DFT results

AcH6Ir (R-3m), Zr at the Ac position (ZrAc), 1 out of 4 | GGA-PBEsol | computed widest gap in the density of states around E_F: 1.461 eV | computed energy gap between occupied and unoccupied states: 0.000 eV
Cu2CdSiS2Se2 (C2), Ga substituting for Cd, 1 in 4 | PBEsol+D3 (remark: doubtful) | total magnetic moment per cell: 0.064 μ_B | maximum spin magnetic moment on a single atom: 0.019 μ_B
Ti4SiN2 (Cmcm), neutral N interstitial, 42-atom cell | BEEF-vdW | density of states within about 0.4 eV of the Fermi energy: 0.508 states/eV per atom
In3Sb2 (P-3m1), (10-10) surface, 4.2 Å film | GGA-PBEsol | electron work function: 4.24 eV